Simulation summary

According to r2SCAN, nitrogen on a lattice site in alpha-Ge (q = -1) has a N–Ge distance to the 4 nearest Ge neighbors of 2.14 angstrom.
According to PBEsol, N on O's site in rutile GeO2 [P42/mnm] (charge -1) has a N–Ge distance to the 3 nearest Ge neighbors of 1.84 angstrom, a harmonic nitrogen–germanium stretch constant for the 3 closest germanium atoms of 15.7 eV/Å², a d(N–O) to the closest O atom of 2.48 angstrom and a spring constant for stretching between nitrogen and the closest oxygen atom of 6.6 eV/Å².